DFT results

Gd3Si5/silicon(111) interface, with Ca segregation
functional: r2SCAN
interface energy: -0.25 J/m²

tantalum hemicarbide/β-Ga2O3(100) interface
functional: r2SCAN
interface energy: 0.40 J/m²

Ta2Ni/boron arsenide (001) interface
functional: r2SCAN
interface energy: 1.26 J/m²

NbGa3 on AlGaN2(0001)
functional: r2SCAN
interface energy: 1.29 J/m²

Cr3Ge/O-terminated diamond(111) interface
functional: r2SCAN
interface energy: -3.73 J/m²

VIr/aluminum nitride (000-1) interface
functional: r2SCAN
interface energy: 2.10 J/m²

Ta5Si3 on Si(001), with segregated W
functional: r2SCAN
interface energy: 1.52 J/m²

BaSi on Si(001), with segregated Al
functional: r2SCAN
interface energy: 0.41 J/m²

ScAg on α-Ga2O3(0001)
functional: r2SCAN
interface energy: -5.73 J/m²

RhPb2 on ZnO(0001)
functional: r2SCAN
interface energy: 1.01 J/m²

chromium/zinc oxide (0001) interface
functional: r2SCAN
interface energy: 0.03 J/m²

AuGa2 on Si(001)
functional: r2SCAN
interface energy: 0.87 J/m²

bismuth/Ga2AsSb(001) interface
functional: r2SCAN
interface energy: 0.54 J/m²

Ru2Si/silicon(111) interface, with C segregation
functional: r2SCAN
interface energy: 0.46 J/m²

Sc3Si5 on Si(110), with segregated Ti
functional: r2SCAN
interface energy: 0.29 J/m²

TiSi2 on Si(111), with segregated Sc
functional: r2SCAN
interface energy: 0.92 J/m²